First-principles data

Compound, Space group, System, Theory, Remark, Vacancy-induced change in total magnetic moment [μB]
lithium silver antimonide Li2AgSb, Cmcm, neutral V_{Ag} center, r2SCAN+rVV10, -, 0.00
Li4Ca4Si2S5, P-3m1, neutral S vacancy, r2SCAN, -, 0.00
CaFe4As2O24S4, P-1, neutral V_{O} center, r2SCAN+rVV10, -, 0.00
intermetallic La2Pt4In3, Cmce, neutral V_{In} center, r2SCAN, -, 0.00
ThSr2Si4O12, P4/nbm, neutral V_{Sr} center, PBEsol, unsure, 0.00
CdZn3Te4, I-42m, neutral Te vacancy, r2SCAN+rVV10, -, 0.00
ZrTi5N6, C2/m, neutral N vacancy, r2SCAN, -, 0.00
Al14Ga8MnMg2Sr8Li7N31, P1, neutral V_{Ga} center, r2SCAN, -, -1
silver aluminum oxide AgAl15O24, R3, neutral V_{O} center, r2SCAN, -, -2
CsCuMoTe4, I-4, neutral Cu vacancy, r2SCAN+rVV10, -, 0.00
Ni4VW3O16, P2, neutral O vacancy, r2SCAN, -, 1.82
Lu2Si2O7, C2/m, neutral Si vacancy, r2SCAN, -, 0.00